Computed values

When TaTlCsCl₆ [#156] ((0001)-plane biaxial strain: -3%) is calculated with DFT (PBEsol), the average DOS within approximately ±0.2 eV of the Fermi level is 0.918 states/eV per atom, the strain-induced change in total energy is 7.364 meV/atom and the avg. in-plane stress (+ = tension) is -1.499 GPa. We ran MS-B86bl on AlHg₅Ag₄ [#123] and found that its average DOS within approximately ±0.2 eV of the Fermi level is 0.286 states/eV per atom. We ran AM05 on Pb₃Sn₂Si₃ [#38] (under biaxial strain of +1.5% in the (001) plane, other dimensions fixed) (remark: doubtful: the k-mesh, or the interpolation on it, may be too coarse) and found that its average DOS within approximately ±0.2 eV of the Fermi level is 0.146 states/eV per atom. When NiFeZr₄As₂ [#6] is calculated with N12, the average DOS within approximately ±0.2 eV of the Fermi level is 0.847 states/eV per atom. When Ag₂PdSe [#63] ((001)-plane biaxial strain: -0.75%) is calculated with HSE06 hybrid DFT, the average DOS within approximately ±0.2 eV of the Fermi level is 0.098 states/eV per atom. We ran r2SCAN meta-GGA on In₂CoAu₃ [#156] and found that its average DOS within approximately ±0.2 eV of the Fermi level is 0.344 states/eV per atom, its spin polarisation near the Fermi level is -3.07 % and its largest local spin magnetic moment μ_spin is 1.763 μ_B. We ran vdW-DF3-opt2 on AsTe [#225] and found that its average DOS within approximately ±0.2 eV of the Fermi level is 0.521 states/eV per atom and its average Fermi velocity is 15.27 10⁵ m/s. When RuMoNb₆ [#47] is calculated with HSE06 hybrid DFT, the average DOS within approximately ±0.2 eV of the Fermi level is 0.549 states/eV per atom. When Ni₄CoMn₃ [#123] is calculated with SCAN, the average DOS within approximately ±0.2 eV of the Fermi level is 0.671 states/eV per atom, the spin polarisation near the Fermi level is -20.50 % and the largest local spin magnetic moment μ_spin is 3.393 μ_B. We ran LDA (VWN) on RuTa₂Ge₂ [#127] (in the unit cell of Hf₂RuGe₂) and found that its average DOS within approximately ±0.2 eV of the Fermi level is 0.411 states/eV per atom. We ran HSE06 hybrid DFT on Mo₃W₂Nb₃ [#71] ((001)-plane biaxial strain: -2%) and found that its average DOS within approximately ±0.2 eV of the Fermi level is 0.412 states/eV per atom, its strain-induced change in total energy is 18.91 meV/atom and its avg. in-plane stress (+ = tension) is -9.584 GPa. When TaNb5Ir2 [P-4m2] is calculated with N12, the average DOS within approximately ±0.2 eV of the Fermi level is 0.623 states/eV per atom. When GaAlHf₆N [#216] (in the unit cell of Hf₆InGaN) is calculated with HSE06 hybrid DFT, the average DOS within approximately ±0.2 eV of the Fermi level is 0.618 states/eV per atom. When ScNi2Pt2Au [Imm2] (+2.4% biaxial strain in the (001) plane) is calculated with HSE06 hybrid DFT, the average DOS within approximately ±0.2 eV of the Fermi level is 0.444 states/eV per atom and the avg. in-plane stress (+ = tension) is 6.247 GPa. We ran DFT (PBEsol) on Sn₄AuPt₂ [#166] ((0001)-plane biaxial strain: +3%) and found that its average DOS within approximately ±0.2 eV of the Fermi level is 0.340 states/eV per atom, its strain-induced change in total energy is 21.03 meV/atom and its avg. in-plane stress (+ = tension) is 5.096 GPa. When Ni5AlAs [P4/mmm] is calculated with DFT (PBEsol), the average DOS within approximately ±0.2 eV of the Fermi level is 0.194 states/eV per atom. When Mn2B2Ga [Cmmm] is calculated with BLYP, the average DOS within approximately ±0.2 eV of the Fermi level is 0.597 states/eV per atom, the spin polarisation near the Fermi level is 29.02 % and the largest local spin magnetic moment μ_spin is 0.362 μ_B. When Nb₃Hf₂Te₄ [#8] (shear strain of +1.2% between the [001] and [010] directions) is calculated with DFT (PBEsol), the average DOS within approximately ±0.2 eV of the Fermi level is 0.444 states/eV per atom, the strain-induced change in total energy is 0.608 meV/atom and the shear stress is 0.730 GPa. We ran optB88-vdW on FeGe₂SeTe₂ [#71] (remark: not the ground state) and found that its average DOS within approximately ±0.2 eV of the Fermi level is 0.723 states/eV per atom, its spin polarisation near the Fermi level is -63.56 % and its largest local spin magnetic moment μ_spin is 3.192 μ_B. When In₂Ni₂Rh₄BC [#139] is calculated with DFT (PBEsol), the average DOS within approximately ±0.2 eV of the Fermi level is 0.465 states/eV per atom. We ran DFT (PBEsol) on Ce₂SeH₄ [#166] and found that its average DOS within approximately ±0.2 eV of the Fermi level is 1.855 states/eV per atom, its spin polarisation near the Fermi level is 90.77 % and its largest local spin magnetic moment μ_spin is 0.874 μ_B. We ran DFT (PBEsol) on NiFeCo₂S₆ [#146] and found that its average DOS within approximately ±0.2 eV of the Fermi level is 0.449 states/eV per atom. We ran r2SCAN meta-GGA on Ti₂RuO₆ [#149] ((0001)-plane biaxial strain: +0.75%) and found that its average DOS within approximately ±0.2 eV of the Fermi level is 0.304 states/eV per atom, its spin polarisation near the Fermi level is -99.90 %, its largest local spin magnetic moment μ_spin is 1.375 μ_B, its strain-induced change in total energy is 1.211 meV/atom and its avg. in-plane stress (+ = tension) is 2.734 GPa. When Mn₂TiSe₆ [#164] (pressure: 3 GPa) is calculated with rev-vdW-DF2, the average DOS within approximately ±0.2 eV of the Fermi level is 0.510 states/eV per atom, the spin polarisation near the Fermi level is -32.12 % and the largest local spin magnetic moment μ_spin is 2.683 μ_B. We ran DFT (PBEsol) on Nb4MnCrB4 [P4/m] and found that its average DOS within approximately ±0.2 eV of the Fermi level is 0.451 states/eV per atom, its GH is 197.5 GPa, its Young's modulus (Voigt–Reuss–Hill average) is 479.9 GPa, its c11 is 522.5 GPa, its c12 is 142.6 GPa and its c13 is 175.8 GPa. When Nb3GaN [Cmcm] (-1.6% biaxial strain in the (001) plane) is calculated with optB88-vdW, the average DOS within approximately ±0.2 eV of the Fermi level is 0.502 states/eV per atom. When Ba₃GeAlSn₂ [#44] (under uniaxial strain of -4.5% in the [100] direction, other dimensions fixed) is calculated with r2SCAN meta-GGA, the average DOS within approximately ±0.2 eV of the Fermi level is 0.490 states/eV per atom, the strain-induced change in total energy is 17.04 meV/atom and the uniaxial stress (tension positive) is -3.615 GPa. We ran BEEF-vdW on Au₄NiPt₅ [#123] and found that its average DOS within approximately ±0.2 eV of the Fermi level is 0.822 states/eV per atom and its largest local spin magnetic moment μ_spin is 0.902 μ_B. When LuLaP₂ [#123] is calculated with r2SCAN-L, the average DOS within approximately ±0.2 eV of the Fermi level is 0.063 states/eV per atom. We ran DFT-LDA on V₂U [#227] and found that its average DOS within approximately ±0.2 eV of the Fermi level is 1.898 states/eV per atom. We ran LDA+SOC on γ′-Co₃Nb (under uniaxial strain of +1.6% in the [001] direction, other dimensions fixed) and found that its average DOS within approximately ±0.2 eV of the Fermi level is 1.105 states/eV per atom and its average Fermi velocity is 2.451 10⁵ m/s. We ran DFT-LDA on Ga₂HfFeMn [#119] and found that its average DOS within approximately ±0.2 eV of the Fermi level is 0.596 states/eV per atom, its spin polarisation near the Fermi level is 12.55 %, its largest local spin magnetic moment μ_spin is 2.247 μ_B, its magneto-crystalline anisotropy energy per atom (positive values indicate an easy axis) is 0.345 meV/atom, its magnetocrystalline anisotropy energy density (positive for an easy axis) is 3.898 MJ/m³ and its orbital magnetic moment μL of the most magnetic species is 0.013 μ_B.